First-principles data

* amorphous SiO2 with 4.1 Si-CH3 per nm², band of the rock of CH3 bonded to Si (mixed with the motion of the slab's own bonds; the higher in wavenumber of 2 such; 11 modes per cell), computational cell 1.5 nm² in area: r2SCAN+rVV10 (remark: one small patch, and a learned potential made the glass; less sure, as it couples to atoms that were held) share of the assigned vibration in the band 68 %